Calculated properties

formula; space group; system; method; volume [Å³/atom]
Ba2Ca8ZnCd; I4/mmm, #139; -; SOGGA; 37.9
Cs2CoS2F; P-3m1, #164; +2.25% [0001] uniaxial strain; PET-OMAD-S (machine-learned potential); 21.3
SrHfO3; R-3; +2% biaxial strain in the (0001) plane; PBEsol; 14.9
NaMoCl6; R-3, #148; +3% [0001] uniaxial strain; LDA; 22.5